Calculated properties

We ran HSE on a neutral zirconium-on-germanium antisite defect (Zr_Ge) in Ge2 Nb1 Sb2 Zr1 (space group P4mm) (pure-element reservoirs, 24-atom supercell) (remark: doubtful: it includes the strain energy of another functional's geometry) and found that its E_form is 1.90 eV. When Mg1 Se5 Zn4 (space group I-4) is calculated with PET-OMat-S (machine-learned potential), the G_VRH is 24.74 GPa, the aggregate Young's modulus Y (VRH) is 64.32 GPa, the single-crystal elastic constant C11 is 80.73 GPa, the single-crystal elastic constant C12 is 36.61 GPa, the single-crystal elastic constant C13 is 43.14 GPa and the single-crystal elastic constant C33 is 74.51 GPa.